Simulation summary

InGaZnO<sub>4</sub> (amorphous, quench rate = 3 K/ps), O atom (bonded to 1 In, 1 Ga and 1 Zn; 2.90 Å from the defect) at an O vacancy holding one H (charge +1; as H on metal; the missing O was bonded to 2 In and 1 Zn; nearest metals Zn at 1.8 Å, In at 2.1 Å, In at 2.1 Å, Ga at 3.3 Å and Zn at 3.5 Å) by LAK on r2SCAN geometries (remark: such values missed their lab check; a learned potential made the glass) => oxygen-17 quadrupolar coupling C_Q 5.22 MHz